Calculated properties

When the etch step (*N)3Si(NH2) + HCl(g) → (*N)2SiCl(NH2) + *NH (HCl breaking the Si-N back bond) on β-Si$_3$N$_4$(10$\bar{1}$0) slab capped with 4.5 NH$_2$/nm² and 4.5 NH/nm² (1.32 nm² cell) is calculated with r²SCAN+rVV10 (remark: a proton is already shared or passed in the adsorbed state), the ΔE$_{ZPE}$ of adsorption into the pre-reaction state is 0.17 eV.